Calculated properties

Task: estimate the DFT-HSE06 result for amorphous As27Te73 (remark: a learned potential made the glass).
Answer: calculated gap without tail states 1.202 eV

Q: What does r²SCAN+D3 give for Ge17S43.2Se39.8 glass (remark: a learned potential made the glass)?
A: The calculated gap without tail states is 2.051 eV.